Compound & Symmetry & Functional & Density of states within about 0.2 eV of the Fermi level [states/eV per atom] & Mean Fermi velocity [10⁵ m/s] \\
\hline
PtAu2Al & I-4m2 & vdW-DF-C09 & 0.291 & 9.152 \\